Simulation summary

Within r²SCAN, AlPtCoTi (space group F-43m, no. 216) is found to have a CIE L* of 77, a color coordinate a* of -5, a yellowness (b*) of 1 and a chroma C* of 5.

Co5Ni (space group Amm2) was studied in r²SCAN, where its saturation magnetization equals 1.75 T and its electron spin polarisation at εF equals -67 %.

Pu3CrK2O12 (space group Cm, no. 8) was studied in r2SCAN+U, where its total magnetic moment per atom equals 0.44 μB/atom.

Within r²SCAN, Pd2FeLa6 (space group P2_1/c, no. 14) is found to have a V/N of 30.5 Å3/atom.